PBEsol ΔSCF on r2SCAN+rVV10 geometries predicts that a C atom (in C3H8N; bonded to 3 H and N; one of 2 alike) of reacted Hf(NEtMe)4 (split into C6H16HfN2 (on O and Si) and 2 × C3H8N (on Si)) on dehydrated a-SiO2 (strained, exposed Si sites, 1.4 free OH nm⁻²) (coverage 0.69 per nm²) (remark: not checked against measurements; one small patch, and a learned potential made the glass; the surface is metastable, as it has a lower form; other products may be lower) has a C 1s binding energy shift vs. C bound to 3 H and N in gaseous TEMAH of 0.11 eV. transition-state theory on r2SCAN+rVV10 gives the reaction Cl* + H* → HCl(g) (recombinative desorption) at neighbouring atoms of two dimers in one row (Si-Cl and Si-H) on H-precovered Si(001)-(2×1), reaction site excepted, with one C atom as the nearest non-bonded top-layer neighbour of like type (2.36 nm² cell) (remark: this method missed its lab check on barriers; a lower path may exist; the products lie above the transition state) a log10(k/s⁻¹) at 400 °C of -8.1, a log10(k/s⁻¹) at 600 °C of -3.0, a log10(k/s⁻¹) at 800 °C of 0.1 and a log10(k/s⁻¹) at 1000 °C of 2.3. r2SCAN+rVV10 predicts that one Ar atom in porous OSG (SiCOH) network of composition Si27C18O45H54 with three Si atoms for every two methyl groups (at one cell's bottleneck, centred 2.87 Å from the nearest atom of the undisturbed glass, closest contact Ar to H 2.98 Å) (remark: not checked against measurements; the glass is a bond-switching model; the top is approximate, as no saddle converged) has an activation energy for permeation, from the gas phase to the top of the easiest path through the glass of -0.09 eV, a migration energy Em (deepest site to the peak of the lowest-barrier path across the glass) of 0.08 eV and a ZPE correction to the activation energy of permeation of 0.00 eV. rev-vdW-DF2 gives cyclic CH(O)CHCHCHCHCH adsorbed on the Mo(111) surface (remark: this method missed its lab check) a ΔEf (vs. H2O(g), CH4(g), H2(g)) of 4.24 eV. HSE06 ΔSCF on r2SCAN+rVV10 geometries gives a C atom (bonded to 3 H and C; one of 2 alike) of intact adsorbed acetylacetone (enol) on am-Al2O3 with a surface F concentration of 7.2 at./nm² (coverage 0.90 per nm²) (remark: not checked against measurements; one small patch, and a learned potential made the glass; the surface is metastable, as it has a lower form) a ΔEB(C 1s) relative to C bound to 3 H and C (non-H neighbor at 1.50 Å) in the free Hacac molecule of 0.72 eV. RPBE + Boltzmann transport with electron-phonon scattering predicts that Cu (copper) [Fm-3m] (remark: the same calculation in r2SCAN missed its lab check on Hall coefficients for a constant mean free path) has an ordinary Hall coefficient R0 in the weak-field limit at 295 K (negative for electron-like carriers) of -0.477 ×10⁻¹⁰ m³/C and a μ_Hall (T = 295 K, e-ph scattering only) of 26 cm²/(V s). r²SCAN gives an In atom (neighbours O at 2.08, 2.11, 2.17, 2.21, 2.28 and 2.47 Å; nearest metal Zn at 3.15 Å; 5.01 Å from the defect) at an O vacancy (charge +1; the missing O was bonded to 3 Ga; nearest metals Ga at 1.7 Å, Ga at 2.0 Å, Ga at 2.1 Å, Ga at 2.8 Å and Ga at 3.4 Å) in amorphous indium gallium zinc oxide with an atomic ratio of In:Ga:Zn = 1:4:1 (remark: not checked against measurements; a learned potential made the glass; this method's Ga and In couplings were 30 to 70% too small in two measured radicals; the isotropic part lacks core polarization; this form is never the stable one in HSE06) a Fermi contact term for ¹¹⁵In of 180 MHz, a weakest principal hyperfine coupling to the indium-115 nucleus of 177 MHz, a principal ¹¹⁵In hyperfine coupling constant of intermediate magnitude of 177 MHz and a ¹¹⁵In hyperfine interaction along the principal axis of strongest coupling of 185 MHz. PBE0-D3(BJ) predicts that the gas-phase reaction Co(iPr-amd)2 + H2 → CoH(iPr-amd) + HiPr-amd (iPr-amd: N,N'-diisopropylacetamidinato) (remark: not checked against measurements; the saddle lies below the separated products; oxidative addition wasn't searched) has a ΔH‡ (298 K), one step, relative to separated reactants of 54.8 kJ mol⁻¹ and a ΔS‡ (298 K, 1 bar), one step, relative to separated reactants of -135 J/(mol K). transition-state theory on ωB97M-V//r2SCAN+rVV10 gives tricarbonyl(trimethylenemethane)ruthenium adsorbed on a full inhibitor layer of aniline (bound by aniline + OH* → C6H6N* + H2O; 2.3 per nm²) on hydroxylated m-ZrO2(-111) with 4.5 × 10¹⁴ bridging OH/cm² (1.33 nm² cell, gas at 10 Pa) (remark: not checked against measurements; with estimated vibrations) a log10 of the equilibrium fractional coverage by the intact molecule at 250 °C, ignoring reactions of -4.6. PBEsol on HSE06 geometries predicts that a vacancy of O next to a vacancy of Si in Si2N2O [Cmc21] (charge -3, spin 1/2, about C1 symmetry, nucleus: Si with 3 N at 1.74 to 1.76 Å, with the most spin) has a net spin within the atom's Voronoi cell of 0.651 electrons. r2SCAN+rVV10 predicts that the reaction Hf(OtBu)4 → C16H35HfO4* + H* (by C-H scission; Hf(OtBu)4 = tetrakis(tert-butoxo)hafnium) at a full inhibitor layer of acetic acid (bound by AcOH → C2H3O2* + ½ H2; 7.4 per nm²), less one molecule per cell, on bare W(110) (1.48 nm² cell) has a Bader charge of the reacting W atom at the transition state of 0.35 e, a Bader charge of the reacting C atom at the transition state of -0.23 e and a Bader charge of the reacting H atom at the transition state of -0.26 e. rev-vdW-DF2 predicts that Al(N(CH3)2)(C2H5) adsorbed on Al-terminated Al3Ti(110) has a total net Bader charge summed over the adsorbate atoms of -0.46 e, an adsorbate-induced work function change, one adsorbate per 1.4 nm² of -0.38 eV and a highest unscaled harmonic adsorbate frequency ω_max of 2978 cm^-1. optB88-vdW//rev-vdW-DF2 gives the cleavage of adsorbed SiCl2N(CH3)2 into adsorbed SiClN(CH3)2 and one Cl adatom on the Si-terminated (021) face of TiSi2 in the C49 structure (lattice constants ordered a < c < b) (remark: not checked against measurements) a ΔEr (each adsorbed species calculated separately) of -0.58 eV. ωB97X-D3(BJ) predicts that the product complex of the gas-phase protolysis Ru(C2H5)Cp(CO)2 + HCl → Ru(C2H5)Cl(CO)2 + CpH (singlet) has a d(Ru–C) for the bond broken by the reaction of 2.36 Å, a ruthenium-carbon bond order from Mayer analysis for the bond that the reaction breaks of 0.75, a d(H–Cl) for the bond broken by the reaction of 2.77 Å, a hydrogen-chlorine bond order from Mayer analysis for the bond that the reaction breaks of 0.00, a Ru-Cl bond distance (bond that forms during the reaction) of 2.38 Å and a Mayer bond order (MBO) of the Ru–Cl bond created during the reaction of 0.82. RPBE ΔSCF on r2SCAN+rVV10 geometries gives a Ru atom (in C14H17Ru; bonded to 10 C) of the adsorbed product of the step Ru(EtCp)2 → C14H17Ru* + H* (Ru(EtCp)2 dissociates at a C-H bond of an ethyl's CH3) on Ru(0001)-p(2×2)-O (θ = 1/4, hcp sites) (coverage 0.99 per nm²) (remark: its lab check passed, but had no case like this; the product may have lower forms; less sure for a transition metal in a compound) a Ru 3d5/2 core-level binding energy (CLBE, Fermi-level reference, aligned to one measured peak) of 280.12 eV and a ΔBE(Ru 3d5/2) vs. the substrate peak of 0.12 eV. HSE06 gives substitutional F at the O site in low-density amorphous InGaZnO4 (ρ = 4.75 g/cm³) (at an O site originally bonded to Ga at 1.88 Å, In at 2.10 Å, In at 2.22 Å, Zn at 2.47 Å) (remark: a learned potential made the glass; not checked against measurements; one site in one model; may include the glass's own relaxation) a charge-state transition level (1+/1-) under the CBM of -0.35 eV.